DFT (r2SCAN) run on amorphous In-Ga-Zn-O (In:Ga:Zn = 1:3:6), O atom (bonded to 3 Ga; 3.51 Å from the defect) at interstitial H (charge -1; as a hydroxyl; nearest metals Zn at 2.4 Å, Zn at 2.5 Å, Zn at 2.6 Å, Ga at 2.6 Å and Zn at 3.0 Å) (remark: such values missed their lab check; a learned potential made the glass; metals trap two of the electrons, and in HSE06 such forms are almost never as stable as charge +1; includes a lasting rearrangement of the glass) finished: NQCC C_Q for ¹⁷O = 5.97 MHz, asymmetry parameter η of the electric field gradient tensor = 0.38
LAK on r²SCAN geometries run on amorphous In-Ga oxide (In:Ga = 1:5), O atom (of a hydroxyl; neighbours Ga at 1.87 Å (which has 5 O), In at 2.19 Å (5 O); H at 0.978 Å; 0.98 Å from the defect) at interstitial H (charge +1; as a hydroxyl; nearest metals Ga at 2.4 Å, Ga at 2.5 Å, In at 2.7 Å, Ga at 2.8 Å and Ga at 3.0 Å) (remark: such values missed their lab check; a learned potential made the glass) finished: NQCC C_Q for ¹⁷O = 6.25 MHz, asymmetry parameter η of the electric field gradient tensor = 0.85
DFT (r2SCAN) run on amorphous HfO2 and amorphous SiO2 between TiN(001) electrodes with 1.7 more O per nm², Si atom (bonded to 4 O at 1.63 to 1.67 Å; 2.3 Å from the defect's centre; 3.5 Å into the amorphous SiO2 from the electrode's outer plane) at interstitial H (2.3 Å into the amorphous SiO2 from the electrode's outer plane) in a stack (remark: one small model of the interface) finished: ground-state QTAIM charge of Si = 3.35 e, occupancy gain of the atom carrying the core hole (states within about ±1 eV of E_F) = 0.01
HSE06 ΔSCF on r²SCAN+rVV10 geometries run on (1̄11)-oriented monoclinic HfO₂ after surface hydroxylation (2.3 × 10¹⁴ terminal and 2.3 × 10¹⁴ bridging OH groups/cm²), Si atom (in C3H9Si; bonded to 3 C, and to O of the surface) of the adsorbed product of the step O-H* + SiMe3Cl → O-SiMe3* + HCl, coverage 0.76 per nm² (remark: its lab check passed, but had no case like this; the product may have lower forms) finished: E_B(Si 2p3/2) (adsorbate-free surface E_vac = 0, calibrated to one experimental line) = 105.41 eV
hybrid DFT (HSE06) run on β-Si₃N₄, O–C complex (O_N–C_Si), in its lowest form at each charge (remark: not checked against measurements) finished: formation energy relative to the unstrained crystal at -1.5% hydrostatic volume strain, charge -1, Fermi energy at the valence band edge = -93 meV, formation energy relative to the unstrained crystal at +1.5% hydrostatic volume strain, charge -1, Fermi energy at the valence band edge = 80 meV, change in defect formation energy at -2% biaxial strain in the (001) plane for charge state -1, with the Fermi level at the VBM = -332 meV, change in defect formation energy at +2% biaxial strain in the (001) plane for charge state -1, with the Fermi level at the VBM = 231 meV, change in defect formation energy at -1% strain under uniaxial stress along [100] for charge state -1, most favorable orientation, Fermi level at the VBM = -48 meV, change in defect formation energy at +1% strain under uniaxial stress along [100] for charge state -1, most favorable orientation, Fermi level at the VBM = 30 meV
ωB97X-D3(BJ) run on gas-phase reaction MoO2Br2 + SiH(OSiH3)3 → MoO2(Si(OSiH3)3)Br + HBr, second reactant: a molecular model of a hydride; surface modeled: silica finished: distance between the newly bonded H and Br atoms in the second product = 1.42 Å, MBO of the newly formed H–Br bond in product 2 = 0.99
HSE06 on r²SCAN+rVV10 geometries run on antipolar orthorhombic Pbca HfO₂ with a magnesium cation fraction of 3.12% and a compensating oxygen-vacancy concentration of 1.56% of O sites, clamped to the polar phase's (111) plane at +1% biaxial strain, in its own lowest orientation, one quasi-random Hf31MgO63 cell (remark: not checked against measurements) finished: ΔE relative to the polar Pca2_1 film = -5.6 meV per formula unit
r²SCAN+rVV10 run on single Sn atom on free-standing graphene with a six-atom vacancy (one ring removed) whose 6 edge atoms are each terminated by one H, at the transition state for passing through finished: vertical distance from the sheet midplane = 0.00 Å, Bader partial charge of tin = 0.78 e, Hirshfeld spin moment of Sn = 0.00 Bohr magnetons, net spin magnetization = 0 Bohr magnetons, minimum Sn–C distance = 2.25 Å, deformation energy of the sheet = 2.84 eV